Calculated properties

MS0 gives CaSn2S3 in P-3m1 (cell parameters taken from CaSn2Se3) a calculated minimum direct band gap of 0.976 eV.

PET-MAD-S 1.6 (machine-learned potential) predicts that WO2 (tungsten(IV) oxide) in Fm-3m ((001) in-plane biaxial strain of +0.5%) has a ΔE vs. the undeformed cell of 0.978 meV atom⁻¹ and a ⟨σ∥⟩ (tension positive) of 3.198 GPa.

r²SCAN gives 10H-carborundum in P3m1 (at 4 gigapascals) a relative volume variation of -1.685 %.

PET-OMat-S (machine-learned potential) predicts that CuAgGa2Se2Te2 in P1 has a B0 of 48 GPa.

r²SCAN+D4 gives BaHBrCl in Pm (ε_biax = +1% in the (001) plane, all other strains zero) (remark: without LO-TO splitting) a highest-frequency Γ mode without LO–TO splitting of 4341 cm-1.

r²SCAN+rVV10 predicts that PtSBr2 in P21/m has a density of 6.477 g/cm³, an avg. NN distance rNN of 2.336 Å, a unit-cell edge length a of 7.579 Å, a lattice parameter b of 3.493 Å, a length of lattice vector c of 7.625 Å and an angle between the a and c axes of the conventional cell of 100.6 degrees.

TPSSh predicts that CaF2 in Fm-3m has a calculated band gap of 8.89 eV. Experimentally, CaF2 (Fm-3m) has a band gap of 12.0 eV (fluorite).

GGA-PBEsol gives Hf2ZrNbN4 in P-6m2 a lowest zone-center optical phonon frequency (negative if imaginary) of 89.03 cm-1, a ρph(300 K) in the ab plane of 69.13 μΩ·cm, an e-ph resistivity at 300 K (I ∥ c) of 13.51 μΩ·cm, a λ of 0.496 and a mean free path le of conduction electrons at 300 K of 5.174 nm.